Simulation summary

Formula & Case & Theory & Remark & Surface-normal component of the infrared intensity per cell [km/mol] \\
\hline
α-cristobalite SiO2(101) with 4.9 single silanols per nm² & band of the torsion of OH bonded to Si (one mode per cell) at the reacting site before the step O-HfBr3* + NH3 → O-HfBr2(NH2)* + HBr (earlier: HfBr4 binds at O-H and loses Br as HBr), 1.6 nm² cell & HSE06-D3(BJ) & not checked against measurements & 0.5 \\